Within HSE06 + spin-orbit coupling, conduction-band electrons in monoclinic Sr₃CaHf₄O₁₂ (Pm) is found to have a Seebeck coefficient α for a doping density of 1e+18/cm³ at 600 K of -584 μV/K, a Seebeck coefficient α for a doping density of 1e+19/cm³ at 600 K of -388 μV/K, a Seebeck coefficient α for a doping density of 1e+20/cm³ at 600 K of -210 μV/K and a Seebeck coefficient α for a doping density of 1e+21/cm³ at 600 K of -91 μV/K. tetragonal Mg₂CdZnS₄ (I4̄2m) was studied in r2SCAN, where its mass-specific isochoric heat capacity at 298 K equals 0.503 J g⁻¹ K⁻¹. monoclinic PrTbYb₂S₆ (P2₁/m) (T/K = 300) was studied in r2SCAN+rVV10, where its percentage ratio of third-order to harmonic forces under classical thermal sampling equals 19, its percent 4-phonon contribution to τ⁻¹ of heat-carrying phonons equals 5 and its coherence contribution to lattice thermal conductivity in percent equals 3. Within HSE06 + spin-orbit coupling, trigonal Bi₄SiSe₇ (P3̄m1) is found to have an intrinsic thermopower at 300 K with a scattering rate proportional to the density of states of -341 μV/K, an intrinsic thermopower at 600 K with a scattering rate proportional to the density of states of -193 μV/K and an intrinsic thermopower at 900 K with a scattering rate proportional to the density of states of -126 μV/K.